Calculated properties

H-covered Si(111) with one adatom bound to each topmost Si, etch step (*Si)GeCl3 → *SiCl + GeCl2(g) (GeCl2 leaving), supercell cross-section 1.15 nm²; HSE06-D3(BJ)//r²SCAN+rVV10 (remark: r2SCAN+rVV10 missed its lab check on barriers); activation energy Ea 1.27 eV; activation energy of the reverse reaction starting from the adsorbed products 0.79 eV
amorphous SiO2 with 4.1 F per nm², reaction RuO4 → RuO4 (which only trades O with the surface, and is left with no bond to it), 1.45 nm² cell; ωB97M-V//r²SCAN+rVV10 (remark: r2SCAN+rVV10 missed its lab check on barriers; its electronic state is in doubt; one patch of a glass that a learned potential made; the slab has a lower form); activation energy from the adsorbed state 2.47 eV; apparent activation energy relative to the separated reactants 1.97 eV
dimerized Si0.5Ge0.5(100)-(2×1) with all dimer atoms singly capped by hydrogen, etch step (*Ge)(*GeH)(*Si)SiH + HF(g) → (*Ge)(*GeH)SiHF + *SiH (HF breaking the Si-Si back bond), Si site, nearest neighbors before the step: H 1.49 Å, Si 2.36 Å, Ge 2.40 Å, Ge 2.45 Å, bond broken: 2.36 Å, cell area: 1.22 nm²; rev-vdW-DF2//r²SCAN+rVV10 (remark: r2SCAN+rVV10 missed its lab check on barriers; one random arrangement of the alloy); activation barrier relative to the adsorbed reactants 1.50 eV; ETS (relative to separated reactants) 1.29 eV; ΔE‡_rev 1.82 eV; overall activation barrier ΔE‡ (largest uphill difference between any state and a subsequent one) 1.50 eV
H-covered Ge(110) with one adatom bound to each topmost Ge, etch step (*Ge)(*GeH)2GeH + H2(g) → (*Ge)(*GeH)GeH2 + *GeH2 (H2 breaking the Ge-Ge chain bond), supercell cross-section 1.36 nm²; HSE06-D3(BJ)//r²SCAN+rVV10 (remark: r2SCAN+rVV10 missed its lab check on barriers); activation barrier relative to the adsorbed reactants 2.86 eV; ETS (relative to separated reactants) 2.81 eV; ΔE‡_rev 1.91 eV
Si3N4 glass, reaction Si-N + HF → Si-F + H-N of one molecule with one Si-N bond, at the bond site of the lowest-energy saddle point identified; r²SCAN on r²SCAN+rVV10 geometries (remark: barely checked against measurements; a learned potential made the glass; probably about 0.2 eV too low, to judge by coupled cluster on molecules; the molecule may have easier ways to react; the attacked bond doesn't fully break); activation energy Ea from the lowest-energy pre-reaction state at the bond 0.30 eV
clean Mo(110), reaction Si(nBu)(OH)3 → C4H11O3Si* + H* (by O-H scission; Si(nBu)(OH)3 = butyltrihydroxysilane), simulation cell cross-section 1.12 nm²; rev-vdW-DF2//r²SCAN+rVV10 (remark: r2SCAN+rVV10 missed its lab check on barriers); activation energy from the adsorbed state 0.44 eV; apparent activation energy relative to the separated reactants -1.30 eV
bare C54-TiSi2(001), reaction AcOH → C2H3O2* + H* (by C-H scission; AcOH = acetic acid), 1.57 nm² cell; RPBE//r²SCAN+rVV10 (remark: r2SCAN+rVV10 missed its lab check on barriers; includes a rearrangement of the surface; the slab has a lower form); activation energy from the adsorbed state 1.44 eV
hydrogenated amorphous silicon carbonitride (SiCN:H) with 39% H (modelled as Si36N22C28H54), reaction Si-CH3 + HF → Si-F + CH4 of one molecule with one Si-CH3 bond, at the bond with the lowest transition state found; r²SCAN on r²SCAN+rVV10 geometries (remark: barely checked against measurements; the glass is a bond-switching model; probably about 0.2 eV too low, to judge by coupled cluster on molecules); activation energy Ea from the lowest-energy pre-reaction state at the bond 1.78 eV
pristine tetragonal SrTiO3(001) with SrO termination, etch step *Sr + *OH + HF(g) → *Sr-F + H2O(g) (HF turning OH into H2O, with its F going to Sr; once the site has reacted with 1 HF), 1.21 nm^2 surface supercell; HSE06-D3(BJ)//r²SCAN+rVV10 (remark: not checked against measurements; a higher saddle may lie on the way; a lower path may exist; the saddle covers only a later part of the step); ΔE‡ relative to the initial state 0.25 eV; ETS relative to the separated reactants -1.03 eV; overall energy barrier, desorption included (largest energy rise from any state to any later state) 0.99 eV
TiN(111) with NH adsorbed at full coverage in the would-be N positions of the next layer, reaction N-H* + HfCl4 → N-HfCl3* + HCl, simulation cell cross-section 0.93 nm²; RPBE//r²SCAN+rVV10 (remark: r2SCAN+rVV10 missed its lab check on barriers); activation energy from the adsorbed state 0.42 eV; apparent activation energy relative to the separated reactants 0.79 eV
bare germanium (001) wafer surface, 2×1 reconstructed, reaction SiH4(g) → SiH3* + H* (dissociative adsorption; SiH3 goes to the P atom and H to the Ge atom) at the two atoms of one dimer (bare Ge and bare P), periodic surface cell, 2.56 nm²; HSE06-D3(BJ)//r²SCAN+rVV10 (remark: r2SCAN+rVV10 missed its lab check on barriers; its electronic state is in doubt); activation barrier relative to the adsorbed state 0.55 eV; TS energy vs. separated reactants 0.00 eV; Ea,overall (largest energy increase from any state to a later one) 0.55 eV
otherwise clean Si(001)-2×1, with one Sb atom in the nearest like top site that isn't bonded to the site, reaction Cl* + H* → HCl(g) (recombinative desorption) at the two atoms of one dimer (Si-Cl and Si-H), 2.36 nm² cell; HSE06-D3(BJ)//r²SCAN+rVV10 (remark: r2SCAN+rVV10 missed its lab check on barriers; the saddle may be that of another motion); energy barrier 2.60 eV; reverse reaction barrier relative to the adsorbed product state 0.03 eV; overall activation energy, largest rise from any state to a later one, with desorption included 2.92 eV
Al2SiO5 glass, reaction Al-O + H2O → Al-OH + H-O of one molecule with one Al-O bond, single site chosen for a low-energy TS and product: bond length 1.7 Å, Al under attack bound to 4 O, departing O bound to 2 Al with a bond angle of 126°; r²SCAN+rVV10 (remark: barely checked against measurements; a learned potential made the glass; other bonds change too; probably about 0.2 eV too low, to judge by coupled cluster on molecules; the search is unsure in glasses with a metal; includes the molecule's move from another atom, where it may react more easily; next to no barrier is left with zero-point energy; the attacked bond doesn't fully break); activation energy Ea from the lowest-energy pre-reaction state at the bond 0.07 eV
clean Ru(0001), reaction SiMe3* → SiMe2* + Me* (further dissociation; following SiMe3(NMe2) → SiMe3* + NMe2*; the grafted Si is bonded to three Ru of the surface), periodic surface cell, 1.01 nm²; RPBE//r²SCAN+rVV10 (remark: not checked against measurements); energy barrier 0.23 eV; backward reaction barrier 0.29 eV
clean W(110), reaction CoCp(CO)2 → C7H4CoO2* + H* (by C-H scission; CoCp(CO)2 = dicarbonyl(cyclopentadienyl)cobalt), simulation cell cross-section 1.13 nm²; r²SCAN+rVV10 (remark: this method missed its lab check on barriers; the adsorbed molecule has a nearly broken bond); activation energy from the adsorbed state 0.90 eV
fluorinated (-111)-oriented slab of monoclinic HfO2 with 18.3 × 10¹⁴ fluorine atoms per cm², ligand transfer F* + B(CH3)3 → CH3* + BF(CH3)2, which hands CH3 to a top Hf atom (originally bonded to 5 F and 3 O), 1.31 nm^2 surface supercell; RPBE//r²SCAN+rVV10 (remark: r2SCAN+rVV10 missed its lab check on barriers; the starting site has a lower form; the surface is metastable, as it has a lower form); activation barrier relative to the adsorbed state 1.69 eV; ETS relative to the separated reactants 1.98 eV; activation energy of the reverse reaction, measured from the adsorbed products 0.34 eV; overall energy barrier, desorption included (largest energy rise from any state to any later state) 1.98 eV
a-Al2O3 with an OH site density of 7.2 sites/nm², reaction SiH2Cl2 → SiH2Cl* + Cl*, simulation cell cross-section 1.11 nm²; optB88-vdW//r²SCAN+rVV10 (remark: r2SCAN+rVV10 missed its lab check on barriers; includes a surface proton's move; one patch of a glass that a learned potential made; other bonds change too; the slab has a lower form); activation energy from the adsorbed state 0.52 eV
otherwise H-covered 4H-SiC(000-1), reaction NH3(g) → NH2* + H* (dissociative adsorption) at two neighbouring top atoms (bare C and bare C), 0.98 nm² cell; ωB97M-V//r²SCAN+rVV10 (remark: r2SCAN+rVV10 missed its lab check on barriers; a spin crossing wasn't calculated); activation barrier relative to the adsorbed state 0.11 eV; TS energy vs. separated reactants -1.27 eV; backward reaction barrier 2.12 eV
clean Cu(111), reaction nPrCOOH → C4H7O2* + H* (by O-H scission; nPrCOOH = butanoic acid), simulation cell cross-section 0.88 nm²; optB88-vdW//r²SCAN+rVV10 (remark: r2SCAN+rVV10 missed its lab check on barriers); activation energy from the adsorbed state 0.75 eV; apparent activation energy relative to the separated reactants 0.06 eV
clean Si(001)-2×1, with one Ga atom just under the site, reaction Si2H6(g) → Si2H5* + H* (dissociative adsorption) at the two atoms of one dimer (bare Si and bare Si), 2.36 nm² cell; r²SCAN+rVV10 (remark: this method missed its lab check on barriers); activation barrier relative to the adsorbed state 0.10 eV; TS energy vs. separated reactants -0.49 eV; backward reaction barrier 2.04 eV; Ea,overall (largest energy increase from any state to a later one) 0.10 eV